compound & system & theory & remark & Fermi energy measured from the top of the valence band [eV] & electron optical effective mass [m_0] & Drude plasma frequency [eV] \\
\hline
AlP:Se (F-43m, N_Se = 3.8×10²⁰ cm⁻³, 1.56% of P sites) & neutral dopants on a regular lattice, r2SCAN cell of the dopant-free crystal, SOC off & DFT (r2SCAN) & the same calculation in HSE06 missed its lab check & 2.153 & 0.385 & 1.17 \\
AlP (space group F-43m) doped with S to 1.5×10²¹ cm⁻³ (6.25% substitution of P) & neutral dopants on a regular lattice, r2SCAN cell of the dopant-free crystal, SOC off & DFT (r2SCAN) & the same calculation in HSE06 missed its lab check & 2.487 & 0.455 & 2.15 \\